Computed values

LiThPt2Ga2 [P-3m1] | r2SCAN | absorption cross section per unit volume of a small sphere in water from 400 to 700 nm 23 μm²/μm³ | absorption cross section per unit volume of a small sphere in water from 700 to 1350 nm 4.6 μm²/μm³